crystal & symmetry & system & method & remark & result \\
\hline
Rh(110) substrate with a pseudomorphic Co coating & - & 2 ML film & r2SCAN+rVV10 & the slab's magnetism may be an artefact & work function, φ 4.37 eV; shortest adlayer–Rh(substrate) interatomic distance, first adlayer 2.66 angstrom; QTAIM (Bader) charge per atom of the first layer 0.17 e; unsigned Hirshfeld spin moment per atom in the outermost layer 2.06 μB; d-band center of the topmost atomic layer (EF = 0) -1.79 eV \\
Pd(110) substrate with a pseudomorphic Al coating & - & 1 ML thick & r2SCAN+rVV10 & the program warned about an electronic state; the slab's magnetism may be an artefact & work function, φ 4.02 eV; shortest adlayer–Pd(substrate) interatomic distance, first adlayer 2.42 angstrom; QTAIM (Bader) charge per atom of the first layer 1.61 e; unsigned Hirshfeld spin moment per atom in the outermost layer 0.01 μB \\
adsorbed SiF on the (111) surface of molybdenum & - & slab area 1.2 × 10⁻¹⁴ cm² per cell & rev-vdW-DF2 & - & WF at 0.8 per nm² 4.65 eV; mean Bader charge per adsorbate at 0.8 per nm² -0.50 e; WF at 2.5 per nm² 5.00 eV; mean Bader charge per adsorbate at 2.5 per nm² -0.56 e; WF at 5.8 per nm² 5.91 eV; mean Bader charge per adsorbate at 5.8 per nm² -0.45 e \\
NO(ads) layer on MoSi2(110) (tetragonal phase, Mo/Si-term.) & - & slab area 1.25 × 10⁻¹⁴ cm² per cell & rev-vdW-DF2 & the surface itself rearranges & WF at 12.0 per nm² 5.96 eV; mean Bader charge per adsorbate at 12.0 per nm² -0.77 e \\
tantalum nitride (TaN) & P-6m2 & freestanding 0.72-nm-thick (0001)-oriented thin film, 5 atomic planes, Ta termination on each side, ordered N adsorption on the top surface at 6.7 atoms nm⁻² & RPBE on rescaled r2SCAN geometries & this method missed its lab check on elements' work functions & mean work function φ (upper and lower surfaces) 5.15 eV \\
Re adatom on free-standing graphene with a 21.8° tilt grain boundary of pentagon-heptagon pairs & - & adsorbed state, 96-atom supercell of the sheet & r2SCAN+rVV10 & - & WF, atom side 4.12 eV \\
adsorbed SiF on the (111) surface of iridium & - & slab area 1.03 × 10⁻¹⁴ cm² per cell & rev-vdW-DF2 & the surface itself rearranges; at best metastable in rev-vdW-DF2; a forced packing, past saturation & WF at 15.5 per nm² 6.45 eV; mean Bader charge per adsorbate at 15.5 per nm² 0.81 e \\
Ru & P63/mmc & free-standing 2.35 nm thick (0001) film, 11 atomic layers & RPBE on rescaled r2SCAN geometries & this method missed its lab check on elements' work functions & electron work function 4.80 eV \\
an adlayer of SiH3 on Si-terminated NiSi2(111) & - & 1.15 nm² cell & rev-vdW-DF2 & - & WF at 0.9 per nm² 4.71 eV; mean Bader charge per adsorbate at 0.9 per nm² 0.10 e; WF at 2.6 per nm² 4.65 eV; mean Bader charge per adsorbate at 2.6 per nm² 0.10 e; WF at 4.3 per nm² 4.71 eV; mean Bader charge per adsorbate at 4.3 per nm² 0.09 e \\
an adlayer of CH2CHCH2 on Ni-terminated δ-Ni2Si(100) (axes b < a < c) & - & 1.05 nm² cell & rev-vdW-DF2 & - & WF at 6.7 per nm² 4.17 eV; mean Bader charge per adsorbate at 6.7 per nm² -0.39 e \\
Al(110) substrate with a pseudomorphic Ta coating & - & 2 ML film & r2SCAN+rVV10 & - & work function, φ 4.02 eV; shortest adlayer–Al(substrate) interatomic distance, first adlayer 2.82 angstrom; unsigned Hirshfeld spin moment per atom in the outermost layer 0.57 μB; d-band center of the topmost atomic layer (EF = 0) 0.87 eV \\
pristine W(110) & - & full inhibitor layer of methanethiol (bound by MeSH → CH3S* + ½ H2), grafting density 8.1 molecules/nm², 1.48 nm² simulation cell & r2SCAN+rVV10 & its electronic state is in doubt & work function φ 2.68 eV \\
SiF adlayer on Si-terminated CoSi2(111) & - & slab area 1.12 × 10⁻¹⁴ cm² per cell & rev-vdW-DF2 & the surface itself rearranges; at best metastable in rev-vdW-DF2 & WF at 13.5 per nm² 6.60 eV; mean Bader charge per adsorbate at 13.5 per nm² 0.08 e \\
pseudomorphic Ta on TiN(111), with a full layer of O in the places of the next N & - & 1 monolayer & r2SCAN+rVV10 & an idealized termination & work function, φ 4.86 eV; shortest adlayer–O(substrate) interatomic distance, first adlayer 1.96 angstrom; QTAIM (Bader) charge per atom of the first layer 0.46 e; unsigned Hirshfeld spin moment per atom in the outermost layer 0.22 μB; d-band center of the topmost atomic layer (EF = 0) 1.01 eV \\
adlayer of TiCp on Al-terminated γ-TiAl(110) & - & slab area 1.83 × 10⁻¹⁴ cm² per cell & rev-vdW-DF2 & the program warned about an electronic state & WF at 4.4 per nm² 3.64 eV; mean Bader charge per adsorbate at 4.4 per nm² 0.30 e \\
copper dialuminide (CuAl2) & I4/mcm & freestanding 0.99-nm-thick (110)-oriented thin film, atomic layers: 9, termination: Al on both faces, as-cut spacing to next Al layer: 1.35 Å, adsorbate: ordered H on top face, coverage: 4.9 atoms/nm² & PBEsol on rescaled r2SCAN geometries & this method missed its lab check on elements' work functions & mean work function φ (upper and lower surfaces) 4.36 eV \\
cobalt (Co) & P63/mmc & freestanding 0.43-nm-thick (10-10)-oriented thin film, 4 atomic layers, Co termination top and bottom, bulk-truncated d12 = 0.71 Å & RPBE on rescaled PBEsol geometries & this method missed its lab check on elements' work functions & electron work function 4.53 eV \\
ethylcyclopentadienyl adlayer on the mixed Ni/Si-terminated NiSi(111) surface & - & slab area 1.16 × 10⁻¹⁴ cm² per cell & rev-vdW-DF2 & - & WF at 3.5 per nm² 3.81 eV; mean Bader charge per adsorbate at 3.5 per nm² -1.18 e; WF at 4.3 per nm² 3.74 eV; mean Bader charge per adsorbate at 4.3 per nm² -1.02 e \\
Pt(110) substrate with a pseudomorphic Nb coating & - & 3 ML film & r2SCAN+rVV10 & the program warned about an electronic state; the slab's magnetism may be an artefact & work function, φ 3.76 eV; shortest adlayer–Pt(substrate) interatomic distance, first adlayer 2.70 angstrom; QTAIM (Bader) charge per atom of the first layer 0.94 e; unsigned Hirshfeld spin moment per atom in the outermost layer 0.47 μB; d-band center of the topmost atomic layer (EF = 0) 0.76 eV \\
N,N'-dimethylacetamidinate on Al3Sc(111) with mixed Al–Sc termination & - & 2.03 nm² cell, Me-amd: N,N'-dimethylacetamidinate & rev-vdW-DF2 & - & WF at 0.5 per nm² 4.11 eV; mean Bader charge per adsorbate at 0.5 per nm² -2.23 e; WF at 1.0 per nm² 3.83 eV; mean Bader charge per adsorbate at 1.0 per nm² -2.24 e; WF at 1.5 per nm² 3.59 eV; mean Bader charge per adsorbate at 1.5 per nm² -2.25 e \\
titanium monosilicide (TiSi) & Pnma & isolated [100] nanowire with a diameter of 0.59 nm, made, 12-atom Ti6Si6 repeat unit & PBEsol on rescaled r2SCAN geometries & this method missed its lab check on elements' work functions; partly reconstructed from the ideal cut; counted from a Fermi level inside its gap & electron work function 3.77 eV \\
initially bare Al(111), after adsorbing 3.6 Cl per nm² & - & 0.83 nm² cell & rev-vdW-DF2//r2SCAN+rVV10 & a rebuilt layer, which a real surface needn't reach; r2SCAN+rVV10 missed its lab check on level shifts & E_vac − EF 5.09 eV; work function shift with respect to the unmodified surface 0.85 eV \\
an adlayer of C6H6 on Al-terminated Al3Ti(110) & - & 1.87 nm² cell & rev-vdW-DF2 & a forced packing, past saturation & WF at 3.2 per nm² 4.25 eV \\
CN on HfN(100) with mixed Hf/N termination & - & slab area 1.03 × 10⁻¹⁴ cm² per cell & rev-vdW-DF2 & - & WF at 1.0 per nm² 3.44 eV; mean Bader charge per adsorbate at 1.0 per nm² -0.87 e; WF at 2.9 per nm² 4.56 eV; mean Bader charge per adsorbate at 2.9 per nm² -0.80 e; WF at 3.9 per nm² 5.00 eV; mean Bader charge per adsorbate at 3.9 per nm² -0.77 e \\
clean (100) surface of TiN & - & inhibitor layer of pivalic acid (bound by tBuCOOH → C5H9O2* + ½ H2), grafting density 0.6 molecules/nm², 1.78 nm² simulation cell & r2SCAN+rVV10 & its electronic state is in doubt & work function φ 2.88 eV \\
coherently strained Ni film on fcc-Co(111) & - & 2 ML film & r2SCAN+rVV10 & - & work function, φ 4.94 eV; shortest adlayer–Co(substrate) interatomic distance, first adlayer 2.46 angstrom; QTAIM (Bader) charge per atom of the first layer -0.03 e; unsigned Hirshfeld spin moment per atom in the outermost layer 0.80 μB; d-band center of the topmost atomic layer (EF = 0) -1.79 eV \\
NiAl(110) + 1.1 Br/nm² (adsorbed on the bare surface) & - & periodic surface cell, 0.92 nm² in area & RPBE//r2SCAN+rVV10 & r2SCAN+rVV10 missed its lab check on level shifts & E_vac − EF 4.51 eV; work function shift with respect to the unmodified surface -0.11 eV \\
iridium monosilicide (IrSi) & Pnma & isolated [010] nanowire with a diameter of 0.58 nm, made, 6-atom Ir3Si3 repeat unit & PBEsol on rescaled r2SCAN geometries & this method missed its lab check on elements' work functions & electron work function 4.58 eV \\
pseudomorphic Pt on Hf(0001) & - & 1 monolayer & r2SCAN+rVV10 & the slab's magnetism may be an artefact & work function, φ 4.31 eV; shortest adlayer–Hf(substrate) interatomic distance, first adlayer 2.66 angstrom; unsigned Hirshfeld spin moment per atom in the outermost layer 0.00 μB; d-band center of the topmost atomic layer (EF = 0) -2.57 eV \\
Mo(110) substrate with a pseudomorphic Co coating & - & 3 ML film & r2SCAN+rVV10 & - & work function, φ 4.37 eV; shortest adlayer–Mo(substrate) interatomic distance, first adlayer 2.57 angstrom; QTAIM (Bader) charge per atom of the first layer -0.13 e; unsigned Hirshfeld spin moment per atom in the outermost layer 2.03 μB; d-band center of the topmost atomic layer (EF = 0) -1.70 eV \\
pseudomorphic Ir on Cu(100) & - & 3 monolayers & r2SCAN+rVV10 & - & work function, φ 5.78 eV; shortest adlayer–Cu(substrate) interatomic distance, first adlayer 2.66 angstrom; QTAIM (Bader) charge per atom of the first layer -0.15 e; unsigned Hirshfeld spin moment per atom in the outermost layer 0.00 μB; d-band center of the topmost atomic layer (EF = 0) -2.47 eV \\
pristine Cu(111) & - & inhibitor layer of butyl(dimethylamino)dimethylsilane (bound by SiMe2(nBu)(NMe2) → SiC8H20N* + ½ H2), grafting density 0.7 molecules/nm², 1.48 nm² simulation cell & r2SCAN+rVV10 & - & work function φ 3.93 eV \\